DFT results

LDA run on Al2Ga2GeO8 [C2/m] finished: CBM effective mass = 0.34 m₀
LDA run on Pb2HfZrS6 [Pmc21] finished: CBM effective mass = 0.65 m₀
GGA-PBEsol run on Cd2Hg2Mg6S8SeTe [Pm] finished: CBM effective mass = 0.16 m₀
GGA-PBEsol run on yttrium niobate (YNbO4) [P2/c] finished: CBM effective mass = 1.80 m₀
GGA-PBEsol run on Al4AsP2Sb [Pm] (remark: doubtful) finished: CBM effective mass = 0.31 m₀
r2SCAN+rVV10 run on Ge2PbSe4Sn [Pm] (remark: doubtful) finished: CBM effective mass = 0.25 m₀
GGA-PBEsol run on Al2In4P2As3Sb [P1] (remark: doubtful: the gap is so narrow that the bands may be inverted) finished: CBM effective mass = 0.05 m₀
GGA-PBE run on C2SiTi [P3m1] (remark: doubtful) finished: CBM effective mass = 0.26 m₀
LDA run on F8Mn3Zn [P2/m] finished: CBM effective mass = 0.48 m₀
GGA-PBE run on Sr2HfZrS5O [Cm] finished: CBM effective mass = 0.35 m₀
PBE+D4+U run on OS6SeZn8 [F-43m] finished: CBM effective mass = 0.21 m₀
PBE+D3(BJ) run on Ca3F8Zn [Pm-3m] finished: CBM effective mass = 0.58 m₀
rev-vdW-DF2 run on GeSb2SeTe3 [R3m], sheet, 1 layer (remark: doubtful: the gap is so narrow that the bands may be inverted) finished: CBM effective mass = 0.10 m₀
GGA-PBEsol run on α-cristobalite GeO2 [P41212] finished: CBM effective mass = 0.45 m₀
GGA-PBE run on KPd3RbTe4 [Fdd2] finished: CBM effective mass = 0.52 m₀
BLYP run on GeHf2N4 [Imma] finished: CBM effective mass = 0.46 m₀
non-SCC DFTB+LJ (tight binding) run on boron nitride (BN) [P-6m2] (remark: doubtful) finished: CBM effective mass = 0.82 m₀
GGA-PBEsol run on HfTiN2O [Cc] finished: CBM effective mass = 1.58 m₀
PBE+D3(BJ) run on GaInS2 [R3m], 2D slab, 2L finished: CBM effective mass = 0.21 m₀
RPBE run on Cs6TeSF2 [Fm-3m] finished: CBM effective mass = 0.28 m₀
GGA-PBE run on LaNbO3Pb2S3 [Pmm2] (remark: doubtful) finished: CBM effective mass = 0.66 m₀
GGA-PBE run on Ge4S2SeTe [Pm] (remark: doubtful: the gap is so narrow that the bands may be inverted) finished: CBM effective mass = 0.15 m₀
GGA-PBEsol run on As2FePdSe2 [P2_1] (remark: doubtful: the gap is so narrow that the bands may be inverted) finished: CBM effective mass = 0.29 m₀
r²SCAN run on YBiSbO4Br [I4/mmm] finished: CBM effective mass = 0.26 m₀